Simulation summary

Hf2TaNbC4 in I4/mmm, Cl substituting for C (next to 4 Hf, 1 Nb and 1 Ta), 1 in 16 by BLYP => density of states within about 0.4 eV of the Fermi level 0.285 states/eV per atom
Cr3Si-type Nb3Pt by AM05 => density of states within about 0.4 eV of the Fermi level 1.116 states/eV per atom
Ge5Si3C6 in #1, neutral Ge interstitial (Ge_{i}), 28-atom cell by r2SCAN+D3(BJ)-ATM => density of states within about 0.4 eV of the Fermi level 0.092 states/eV per atom
TaNbW6 in #65, neutral vacant Nb site (Va_{Nb}), 32-atom cell by vdW-DF3-opt2 => density of states within about 0.4 eV of the Fermi level 0.540 states/eV per atom
MnV5B8 in #5 by r²SCAN => density of states within about 0.4 eV of the Fermi level 0.361 states/eV per atom, spin polarisation near the Fermi level 2.09 %, largest spin moment on one atom 2.404 μB, energy of mixing from Mn3B4 and V3B4 in the Immm structure 5.463 meV/atom
Sc5PS4 in Immm by PBEsol => density of states within about 0.4 eV of the Fermi level 0.460 states/eV per atom
MoRh7 in Fm-3m, neutral Mo-on-Rh antisite (next to 2 Mo and 10 Rh), 32-atom cell by HSE06 => density of states within about 0.4 eV of the Fermi level 0.741 states/eV per atom
V6RhCo in #200, Ir substitutional on Co (Ir_{Co}), 1 in 4 by HISS => density of states within about 0.4 eV of the Fermi level 0.430 states/eV per atom
Cu6ZnGa in P-6m2 by LDA => density of states within about 0.4 eV of the Fermi level 0.288 states/eV per atom
TaW2Al in Immm by OFR2 => density of states within about 0.4 eV of the Fermi level 0.928 states/eV per atom
Pd2SeS3 in #4 by MS0 => density of states within about 0.4 eV of the Fermi level 0.084 states/eV per atom
cubic Laves phase YbPt2 by revTPSS => density of states within about 0.4 eV of the Fermi level 0.595 states/eV per atom